Simulation summary

According to PET-OMAD-S+D3(BJ) (machine-learned potential), Ge₅SiN₈ (R3̄m, no. 166) has a shear modulus (VRH average) of 192.6 GPa, an E_Hill of 461.9 GPa, a stiffness matrix element C11 of 554.8 GPa, a stiffness matrix element C12 of 152.3 GPa, a stiffness matrix element C13 of 68.73 GPa and a stiffness matrix element C33 of 616.0 GPa.
At the DFT-r2SCAN level, MgZnO2 (Fd-3m) shows a ΔHf of -2.30 eV atom⁻¹.
At the DFT-r2SCAN level, cubic perovskite monostrontium ruthenate (at 5 GPa) shows a total magnetic moment per atom of 0.41 μB per atom. Experimentally, SrRuO3 (perovskite) at ambient pressure has a saturation moment per atom of 0.32 μB (approximate, ground state).
According to DFT-r2SCAN, CdZnS₂ (Ima2, no. 46) has a calculated density of 4.488 g/cc, an average nearest-neighbour interatomic distance of 2.388 angstrom, a lattice constant a of 7.963 angstrom, a b-axis lattice constant of 8.003 angstrom and a c lattice constant of 11.23 angstrom.
At the DFT-PBEsol level, Mg2TiGeO6 (R3) (-1.6% uniaxial strain along [0001]) shows an E_strained − E_unstrained of 2.064 meV atom⁻¹ and a σ (uniaxial, tension positive) of -3.832 GPa.
At the DFT-PBEsol level, Hf₃Ti₃PtAl₂ (Amm2, no. 38) shows a mean atomic volume of 18.2 A^3/atom.
According to LAK, cobalt(II,III) sulfide (Fd3̄m, no. 227) (+1.5% biaxial strain in the (001) plane) has a density of states N(E) averaged over approximately EF ± 0.4 eV of 0.689 states/eV per atom.
According to PBE+D3(BJ), Ti₂Pd₃AlI₂ (I4̄m2, no. 119) has a density of states N(E) averaged over approximately EF ± 0.2 eV of 0.874 states/eV per atom.
At the EAM (force field) level, Fe₃Co₂Pt (P3̄m1, no. 164) (remark: without LO-TO splitting) shows a highest Γ-point phonon frequency of 294 cm-1.
At the DFT-PBE level, Zn2SeS (P-4m2) (+1% biaxial strain in the (001) plane) (remark: without LO-TO splitting) shows a highest Γ-point phonon frequency of 294 cm-1.
At the PET-OMat-S+D3(BJ) (machine-learned potential) level, In₅GaP₆ (P3m1, no. 156) shows a ΔHf of -0.21 eV atom⁻¹.
At the DFT-PBEsol level, BaPbZrNbO₆ (Pmmm, no. 47) shows a mean atomic volume of 13.9 A^3/atom.
At the PBE0@PBE level, rh-diindium trioxide (-1.5% biaxial strain in the (0001) plane) shows a calculated direct band gap of 3.449 eV. Experimentally, unstrained In2O3 (bixbyite, Ia-3) has an optical gap of 3.71 eV.
According to DFT-PBEsol, TaW₄C₅ (P6̄m2, no. 187) has a calculated band gap of 0.00 eV.
According to DFT-HSE06, Ga₄PAsSb₂ (Cm, no. 8) (+1.6% biaxial strain in the (001) plane) has a calculated direct band gap of 0.963 eV.
According to DFT-r2SCAN, In₂ScAl₂N₅ (R3m, no. 160) (on the lattice of In2GaAl2N5) has a calculated band gap of 1.54 eV.